First-principles data

* α-aluminium oxide (space group R3̄c), averaged over directions: r2SCAN + Boltzmann transport (3- and 4-phonon scattering) (remark: not checked against measurements) phonon thermal conductivity of the isotopically pure crystal at 300 K 39.6 W/m·K
* zinc-blende boron nitride, silicon-for-boron substitution (Si_B), charge +1, no free-carrier scattering: PBEsol (partly with r2SCAN force constants) + T-matrix and Boltzmann transport (remark: the same calculation in r2SCAN missed its lab check on dopants that give free carriers; the defect's scattering is probably a little low) κ_ph (T = 300 K, n_def = 1 × 10¹⁷ cm⁻³) 868 W/m·K, k_L (300 K, defect conc. 1e18 cm⁻³) 857 W/m·K, κ_ph (T = 300 K, n_def = 1 × 10¹⁹ cm⁻³) 779 W/m·K, lattice thermal conductivity at 300 K for a defect concentration of 1 × 10²⁰ cm⁻³ 524 W/m·K, 300 K lattice thermal conductivity at a defect density of 1E21 cm-3 240 W/m·K